First-principles data

## NaLi2Ru6O12 (space group P-6, No. 174)
r2SCAN meta-GGA results
d_NN(Ru–O): 1.95 Å
d_NN(Li–O): 2.14 Å
d_NN(Na–O): 2.52 Å